First-principles data

Within r²SCANh, SnZrPb$_{2}$O$_{6}$ [#146] is found to have a theoretical minimum direct band gap of 4.10 eV and a calculated density of 8.55 g/cm^3.

tetragonal CeIr<sub>2</sub>Ge<sub>2</sub> [No. 129] was studied in PBE, where its calculated density equals 12.06 g/cm^3, its formation energy ΔE$_{cp}$ relative to the most competing phases equals -42 meV per atom, its crystal binding energy relative to isolated atoms equals 6.06 eV atom⁻¹ and its density of states at the Fermi level equals 0.78 per eV per atom.

Ti$_{8}$N [#164] was studied in PBE, where its calculated density equals 4.60 g/cm^3, its formation energy ΔE$_{cp}$ relative to the most competing phases equals 14 meV per atom, its crystal binding energy relative to isolated atoms equals 5.71 eV atom⁻¹ and its density of states at the Fermi level equals 0.71 per eV per atom.

MoCrCl$_{6}$ [#162] was studied in r²SCAN+U+rVV10, where its maximum local magnetic moment equals 2.68 μ_B, its J$_{s}$ equals 0.00 T and its energetic preference for ferromagnetism over the lowest-lying alternative ordering equals -81 meV per magnetic atom.

Within PBE, Hg$_{2}$Ce [#191] is found to have a calculated density of 11.77 g/cm^3, a formation energy ΔE$_{cp}$ relative to the most competing phases of -67 meV per atom, a crystal binding energy relative to isolated atoms of 1.96 eV atom⁻¹ and a density of states at the Fermi level of 1.85 per eV per atom.

Within r²SCAN+U, AlCoO$_{3}$ [#161] (no spin) is found to have a calculated density of 5.22 g/cm^3.

AlPdKCl$_{6}$ [#11] was studied in r²SCAN+rVV10, where its cell volume per atom equals 26.6 Å^3/atom.

VBaF$_{4}$ [#36] was studied in r2SCAN, where its calculated density equals 4.75 g/cm^3, its formation energy ΔE$_{cp}$ relative to the most competing phases equals 0 meV per atom and its crystal binding energy relative to isolated atoms equals 5.33 eV atom⁻¹.